Computed values

gas-phase reaction HfMe(OMe)3 → Hf(OMe)3 + Me by a collision-limit estimate on ωB97M(2)//PBE0-D3(BJ) (remark: not checked against measurements) => log10 of the upper limit to the high-pressure-limit rate constant (s⁻¹) at 200 °C -15.9, log10 of the upper limit to the high-pressure-limit rate constant (s⁻¹) at 300 °C -9.6, log10 of the upper limit to the high-pressure-limit rate constant (s⁻¹) at 400 °C -5.2
bond-breaking step that turns adsorbed C₂H₅ into adsorbed CH₃CH plus hydrogen adatom on Al/Ni-terminated NiAl(110) by harmonic transition-state theory on rev-vdW-DF2 (remark: this method missed its lab check on barriers) => 200 °C forward rate constant, log10(k/s⁻¹) 5.6, 300 °C forward rate constant, log10(k/s⁻¹) 6.9, 400 °C forward rate constant, log10(k/s⁻¹) 7.7, log₁₀(k_−1/s⁻¹), reverse step, per site with θ = 1 for each reacting adsorbate, T = 300 °C 9.2